DFT results

Sn2CsI4Br in I4/mcm, tetragonal by HSE06 hybrid DFT → theoretical direct gap E_g^dir 2.73 eV
PdLaKO3 in C2/m, monoclinic by HSE06 hybrid DFT → theoretical bandgap 2.17 eV
NbZr2NaN4 in Cmmm, orthorhombic by HSE06 hybrid DFT → average volume per atom 11.6 Å³ per atom
BaCdSbP in I4/mmm by r²SCAN+rVV10 → magnetization M 0.00 μ_B/atom
Li2Si3O7 in Pbcm, orthorhombic by r²SCAN+rVV10 → density 2.47 g/cm^3, energy relative to the most stable decomposition products 4 meV atom⁻¹, E_coh per atom 6.04 eV per atom
Ba(N3)F in P63/mmc by HSE06 hybrid DFT → theoretical bandgap 4.99 eV
RbLiZnS2 in I-4m2 by r2SCAN meta-GGA → ΔE_f -1.32 eV per atom
AuTeI in P2_1/c, monoclinic by r²SCAN+rVV10 → magnetization M 0.00 μ_B/atom
double perovskite InBa2SbO6 by DD-r²SCANH with spin-orbit coupling → DD-r2SCANH minimum direct gap minus fundamental gap 0.00 eV
Sc2PbS4 in Pnma, orthorhombic, temperature: 300 by r²SCAN+rVV10 → phonon thermal conductivity along the c axis at 300 K from r2SCAN Boltzmann transport calculations 0.67 W/mK
In2TeSe2 in R-3m, rhombohedral by r²SCAN+rVV10 → average volume per atom 27.1 Å³ per atom
CuCsS in Cmcm, orthorhombic, element: Cu by r2SCAN meta-GGA → lowest r2SCAN phonon frequency among zone-center optical and cell-doubling modes -17 cm⁻¹
NbLiK2O4 in P2_1, monoclinic by r2SCAN meta-GGA → average volume per atom 16.2 Å³ per atom
ZrNaTeSe in R3m, rhombohedral by HSE06 hybrid DFT → density 5.33 g/cm^3
Zn2MgAs2 in P-3m1, trigonal by HSE06 hybrid DFT → theoretical bandgap 0.70 eV
CrZnO4 in Cmcm, orthorhombic by r²SCAN+rVV10 → orientation-averaged dn/dp 11.27 10⁻³ per GPa, stress-optical constant C_max 6.2 per TPa, maximum M_2 (longitudinal acoustic mode) 8.10 10⁻¹⁵ s³/kg, highest value of the Brillouin figure n⁷p²/(ρv) 512 10⁻⁹ m² s/kg